Calculated properties

At the HSE06 level, P diffusing interstitially in cubic Sc₂O₃ (path: the lowest for long-range travel, charge -1) (remark: a rival form or path lies close; not checked against measurements) shows a ΔP_min, lowest principal value of the transition-state elastic dipole tensor less the orientational average of the ground-state one (P > 0 for expansion) of -7.5 eV, an intermediate principal component of the activation elastic dipole, saddle point minus orientation-averaged ground state (positive if it expands the crystal) of 0.1 eV and a largest eigenvalue of ΔP_ij = P_ij(saddle) − ⟨P_ij(ground state)⟩ averaged over orientations (positive for lattice expansion) of 15.4 eV. According to HSE06, Al diffusing interstitially in MgO (Fm3̄m) (path: the lowest for long-range travel, charge +1) (remark: not checked against measurements) has a ΔP_min, lowest principal value of the transition-state elastic dipole tensor less the orientational average of the ground-state one (P > 0 for expansion) of -7.2 eV, an intermediate principal component of the activation elastic dipole, saddle point minus orientation-averaged ground state (positive if it expands the crystal) of 1.0 eV and a largest eigenvalue of ΔP_ij = P_ij(saddle) − ⟨P_ij(ground state)⟩ averaged over orientations (positive for lattice expansion) of 16.4 eV. According to DD-r2SCAN, Br diffusing interstitially in CaF₂ (Fm3̄m) (path: the lowest for long-range travel within one plane, charge -1) (remark: not checked against measurements) has a ΔP_min, lowest principal value of the transition-state elastic dipole tensor less the orientational average of the ground-state one (P > 0 for expansion) of -8.1 eV, an intermediate principal component of the activation elastic dipole, saddle point minus orientation-averaged ground state (positive if it expands the crystal) of -7.7 eV and a largest eigenvalue of ΔP_ij = P_ij(saddle) − ⟨P_ij(ground state)⟩ averaged over orientations (positive for lattice expansion) of 4.3 eV. According to PBEsol, Se migration by the vacancy mechanism in CuAu-I ordered InGaAs2 (P-4m2) (an ordered alloy, path: the lowest for long-range travel within one plane, on As's site, paired with a vacancy of As, charge +2) (remark: the pair may not be bound; a rival form or path lies close; not checked against measurements) has a ΔP_min, lowest principal value of the transition-state elastic dipole tensor less the orientational average of the ground-state one (P > 0 for expansion) of -2.4 eV, an intermediate principal component of the activation elastic dipole, saddle point minus orientation-averaged ground state (positive if it expands the crystal) of -1.0 eV and a largest eigenvalue of ΔP_ij = P_ij(saddle) − ⟨P_ij(ground state)⟩ averaged over orientations (positive for lattice expansion) of 12.2 eV. According to PBEsol, S diffusing interstitially in m-ZrO₂ (path: the lowest for long-range travel within one plane, charge +2) (remark: a rival form or path lies close; not checked against measurements) has a ΔP_min, lowest principal value of the transition-state elastic dipole tensor less the orientational average of the ground-state one (P > 0 for expansion) of 2.9 eV, an intermediate principal component of the activation elastic dipole, saddle point minus orientation-averaged ground state (positive if it expands the crystal) of 11.8 eV and a largest eigenvalue of ΔP_ij = P_ij(saddle) − ⟨P_ij(ground state)⟩ averaged over orientations (positive for lattice expansion) of 21.9 eV. At the RPBE level, Nb migration by the vacancy mechanism in rock-salt ZrN (Fm-3m) (path: the lowest for long-range travel, on Zr's site, paired with a vacancy of Zr) (remark: a rival form or path lies close; not checked against measurements) shows a ΔP_min, lowest principal value of the transition-state elastic dipole tensor less the orientational average of the ground-state one (P > 0 for expansion) of 4.3 eV, an intermediate principal component of the activation elastic dipole, saddle point minus orientation-averaged ground state (positive if it expands the crystal) of 9.0 eV and a largest eigenvalue of ΔP_ij = P_ij(saddle) − ⟨P_ij(ground state)⟩ averaged over orientations (positive for lattice expansion) of 25.2 eV. At the HSE06 level, Ga migration by the interstitial mechanism in BN (F-43m) (path: the lowest for long-range travel, charge +1) (remark: a rival form or path lies close; not checked against measurements) shows a ΔP_min, lowest principal value of the transition-state elastic dipole tensor less the orientational average of the ground-state one (P > 0 for expansion) of -29.4 eV, an intermediate principal component of the activation elastic dipole, saddle point minus orientation-averaged ground state (positive if it expands the crystal) of -4.9 eV and a largest eigenvalue of ΔP_ij = P_ij(saddle) − ⟨P_ij(ground state)⟩ averaged over orientations (positive for lattice expansion) of 35.6 eV.